OH-terminated amorphous SiO2 (4.1 OH nm⁻²), reaction O-H* + O-SnI3* → (O)2SnI2* + HI (later ligand exchange; following O-H* + SnI4 → O-SnI3* + HI; the grafted Sn is bonded to one O of the surface), 1.45 nm² supercell by transition-state theory on HSE06-D3(BJ)//r2SCAN+rVV10 (remark: r2SCAN+rVV10 missed its lab check on barriers; one patch of a glass that a learned potential made) -> log10 of the rate constant of crossing the barrier in s⁻¹ (100 °C) -7.4, log10 of the rate constant of crossing the barrier in s⁻¹ (200 °C) -3.2, log10 of the rate constant of crossing the barrier in s⁻¹ (300 °C) -0.4, log10 of the rate constant of crossing the barrier in s⁻¹ (400 °C) 1.5